DFT results

formula  system  functional  remark  total spin magnetization in charge state +3 [μB]  distance from the In atom to its nearest bonded neighbor, O, in the +3 charge state [Å]  atomic charge of In in the intrinsic atomic orbital basis, charge state +3 [e]
interstitial indium near the interface between amorphous Al₂O₃ and the underlying amorphous InGa₃Zn₂O₈  5.7 Å into the amorphous InGa3Zn2O8 from interface 2, bonded to 6 O at charge +3, bonded to 1 In + 3 O at charge +1  hybrid DFT (HSE06)  one site in one model  0.00  2.120  1.22